Simulation summary

r²SCAN run on Ho3PbN (Pm-3m) finished: theoretical density = 10.95 g/cm3, ΔE vs. competing phases = 62 meV/atom, density of states at the Fermi energy = 0.54 per eV per atom